monoclinic Ca₂Pt₂Ag in C2/c, No. 15
functional: r2SCAN
shortest Pt–Pt distance: 2.63 Å
Pt–Ag nearest-neighbor distance: 2.71 Å
Ca–Pt nearest-neighbor distance: 2.95 Å

orthorhombic Bi(HSeO₃)(SeO₃) in Cmc2₁, No. 36
functional: r2SCAN+rVV10
H–O nearest-neighbor distance: 0.97 Å
Se–O nearest-neighbor distance: 1.68 Å
Bi–O nearest-neighbor distance: 2.18 Å

Na3Tl(TeO3)2 in P-3
functional: r2SCAN
Te–O nearest-neighbor distance: 1.86 Å
Na–O nearest-neighbor distance: 2.33 Å
Tl–O nearest-neighbor distance: 2.90 Å

monoclinic Ce₈CrS₁₇ in C2/m, No. 12
functional: r2SCAN
Cr–S nearest-neighbor distance: 2.35 Å
Ce–S nearest-neighbor distance: 2.77 Å